Calculated properties

r2SCAN+rVV10 predicts that one CH4 molecule in amorphous As2Se3 (at one cell's bottleneck, centred 1.76 Å from the nearest atom of the undisturbed glass, closest contact H to As 2.49 Å, at the transition state) (remark: a learned potential made the glass; one of the path's saddles is unconfirmed, so the barrier may be too low; a lower path may be missing) has a harmonic wavenumber of the guest with the glass held still (highest mode) of 3170 cm-1, a harmonic wavenumber of the guest with the glass held still (2nd highest mode) of 3140 cm-1, a harmonic wavenumber of the guest with the glass held still (3rd highest mode) of 3110 cm-1, a harmonic wavenumber of the guest with the glass held still (4th highest mode) of 2990 cm-1, a harmonic wavenumber of the guest with the glass held still (5th highest mode) of 1530 cm-1 and a harmonic wavenumber of the guest with the glass held still (6th highest mode) of 1500 cm-1.

r2SCAN+rVV10 predicts that one NO molecule in TiSi$_2$O$_6$ in the amorphous state (static geometry at the minimum-energy site of one simulation cell, centre 2.93 Å from the closest atom of the guest-free glass, closest contact N···Ti = 2.46 Å) (remark: a learned potential made the glass; the search can miss sites where the gas takes an electron or reacts) has a harmonic wavenumber of the guest with the glass held still (highest mode) of 2000 cm-1, a harmonic wavenumber of the guest with the glass held still (2nd highest mode) of 210 cm-1, a harmonic wavenumber of the guest with the glass held still (3rd highest mode) of 130 cm-1, a harmonic wavenumber of the guest with the glass held still (4th highest mode) of 130 cm-1, a harmonic wavenumber of the guest with the glass held still (5th highest mode) of 70 cm-1 and a harmonic wavenumber of the guest with the glass held still (6th highest mode) of 60 cm-1.

r2SCAN+rVV10 gives one N2 molecule in amorphous HfAl2O5 (at one cell's bottleneck, in a ring of 3 Al, 1 Hf and 4 O atoms, centred 1.99 Å from the nearest atom of the undisturbed glass, closest contact N to O 2.11 Å, at the transition state) (remark: a learned potential made the glass; bonds of the glass change; for the intact gas, which may also react with the glass; the gas is partly an ion, which semilocal DFT favours; a lower path may be missing) a harmonic wavenumber of the guest with the glass held still (highest mode) of 2160 cm-1, a harmonic wavenumber of the guest with the glass held still (2nd highest mode) of 500 cm-1, a harmonic wavenumber of the guest with the glass held still (3rd highest mode) of 430 cm-1, a harmonic wavenumber of the guest with the glass held still (4th highest mode) of 400 cm-1 and a harmonic wavenumber of the guest with the glass held still (5th highest mode) of 320 cm-1.

r2SCAN+rVV10 predicts that one Kr atom in Al$_2$SiO$_5$ in the amorphous state (static geometry at the minimum-energy site of one simulation cell, centre 2.91 Å from the closest atom of the guest-free glass, closest contact Kr···O = 3.01 Å) (remark: a learned potential made the glass) has a harmonic wavenumber of the guest with the glass held still (highest mode) of 90 cm-1, a harmonic wavenumber of the guest with the glass held still (2nd highest mode) of 60 cm-1 and a harmonic wavenumber of the guest with the glass held still (3rd highest mode) of 50 cm-1.

r2SCAN+rVV10 predicts that one NH3 molecule in Si$_4$O$_5$N$_2$ in the amorphous state (at one cell's bottleneck, in a ring of 8 Si, 3 N and 5 O atoms, centred 2.03 Å from the nearest atom of the undisturbed glass, closest contact H to O 1.94 Å, at the transition state) (remark: a learned potential made the glass; a lower path may be missing) has a harmonic wavenumber of the guest with the glass held still (highest mode) of 3760 cm-1, a harmonic wavenumber of the guest with the glass held still (2nd highest mode) of 3680 cm-1, a harmonic wavenumber of the guest with the glass held still (3rd highest mode) of 3500 cm-1, a harmonic wavenumber of the guest with the glass held still (4th highest mode) of 1610 cm-1, a harmonic wavenumber of the guest with the glass held still (5th highest mode) of 1530 cm-1 and a harmonic wavenumber of the guest with the glass held still (6th highest mode) of 820 cm-1.

r2SCAN+rVV10 gives one N2 molecule in GeSe in the amorphous state (at one cell's bottleneck, in a ring of 11 Ge and 5 Se atoms, centred 1.8 Å from the nearest atom of the undisturbed glass, closest contact N to Se 2.88 Å, at the transition state) (remark: a learned potential made the glass; the top is approximate, as no saddle converged) a harmonic wavenumber of the guest with the glass held still (highest mode) of 2450 cm-1, a harmonic wavenumber of the guest with the glass held still (2nd highest mode) of 240 cm-1, a harmonic wavenumber of the guest with the glass held still (3rd highest mode) of 200 cm-1, a harmonic wavenumber of the guest with the glass held still (4th highest mode) of 120 cm-1 and a harmonic wavenumber of the guest with the glass held still (5th highest mode) of 100 cm-1.